Calculated properties

(V_O + 2H) defect near the interface of HfSiO4 with the Si(001) substrate, depth 0.4 Å into a-HfSiO4 above interface 1, the upper Si(001) face
functional: HISS
remark: one site in one model; the passivant doesn't stay bonded at the defect; its depth differs with its charge; the same calculation in HSE06 missed its lab check
thermodynamic transition level ε(+2/0) relative to the Si valence band maximum: 0.72 eV

Si monovacancy near the interface between SiO2 and Si(111), site bonded to 1 O + 3 Si, 0.7 Å into Si from interface 2
functional: HSE06
remark: one site in one model; one charge is only metastable; this method missed its lab check
thermodynamic transition level ε(-1/-2) relative to the Si valence band maximum: 1.35 eV
(-1/-2) charge transition level below the CBM of Si: -0.22 eV
E(-1/-2) − E_V, with E_V of amorphous SiO2: 4.99 eV
separation between the amorphous SiO2 conduction-band edge and the -1/-2 trap level, E_C − E_t: 2.48 eV

Si monovacancy near the interface between Al2O3 and Si(001), 1.8 Å into the Si from interface 2, the lower (001) face of Si against Al2O3, at a site bonded to 4 Si
functional: TASK
remark: one site in one model; a nearby site is lower; a lower state of another sort isn't counted; the defect moves or rebonds away from this site; includes a wider rearrangement of the stack; the carrier is trapped on other atoms nearby; the same calculation in HSE06 missed its lab check
thermodynamic transition level ε(0/-1) relative to the Si valence band maximum: 0.93 eV

a Si vacancy near the interface of HfO2 on Si(001), 1.6 Å into the Si from interface 2, the lower (001) face of Si against HfO2, at a site bonded to 4 Si
functional: HSE06
remark: one site in one model; a metastable level; a nearby site is lower; a lower state of another sort isn't counted; includes a wider rearrangement of the stack; not converged with the cell's size; a charge may be bound only by the small cell; this method missed its lab check
thermodynamic transition level ε(0/-1) relative to the Si valence band maximum: 0.37 eV
(0/-1) charge transition level below the CBM of Si: 0.76 eV
E(0/-1) − E_V, with E_V of amorphous HfO2: 3.22 eV
separation between the amorphous HfO2 conduction-band edge and the 0/-1 trap level, E_C − E_t: 2.34 eV

Si4O5N2/Si(001), Si dangling bond (backed by three Si, a model of the Pb1 centre) with Al in place of the Si near the interface, distance from interface 2 into the Si: 1.1 Å
functional: HSE06
remark: one site in one model; a metastable level; this method missed its lab check
thermodynamic transition level ε(+2/+1) relative to the Si valence band maximum: 0.87 eV

V_O near an interface of Hf0.5Zr0.5O2/SiO2/Si(001), interface 2, first SiO2/Hf0.5Zr0.5O2 contact, 0.1 Å inside a-Hf0.5Zr0.5O2
functional: HSE06
remark: one site in one model; one charge is only metastable; the glass itself may hold the carrier; this method missed its lab check
thermodynamic transition level ε(0/-1) relative to the Si valence band maximum: 1.29 eV

V_O near an interface of ZrO2/SiO2/Si(001), amorphous SiO2 at its second interface with ZrO2 (interface 3), 0.4 Å into the SiO2, site with 1 bonds to Si and 2 to Zr
functional: HSE06
remark: one site in one model; one charge is only metastable; not converged with the cell's size; this method missed its lab check
thermodynamic transition level ε(+1/0) relative to the Si valence band maximum: -0.95 eV
(+1/0) charge transition level below the CBM of Si: 2.08 eV
E(+1/0) − E_V, with E_V of amorphous ZrO2: 2.35 eV
separation between the amorphous ZrO2 conduction-band edge and the +1/0 trap level, E_C − E_t: 2.72 eV
E(+1/0) − E_V, with E_V of amorphous SiO2: 2.89 eV
separation between the amorphous SiO2 conduction-band edge and the +1/0 trap level, E_C − E_t: 4.58 eV

nitrogen vacancy (V_N) in the vicinity of the Si3N4/Si(001) interface, depth in a-Si3N4 = 0.3 Å, relative to interface 1
functional: r2SCAN
remark: one site in one model; one charge is only metastable; the defect moves or rebonds away from this site; the same calculation in HSE06 missed its lab check
thermodynamic transition level ε(+1/-1) relative to the Si valence band maximum: 1.98 eV

N on Si's site near the interface of pseudomorphic Si0.75Ge0.25 on Si(001), distance into Si0.75Ge0.25 from interface 1: 0.3 Å, first coordination shell of 1 Ge and 3 Si
functional: HSE06
remark: one site in one model; this method missed its lab check
thermodynamic transition level ε(0/-1) relative to the Si valence band maximum: 0.84 eV
(0/-1) charge transition level below the CBM of Si: 0.29 eV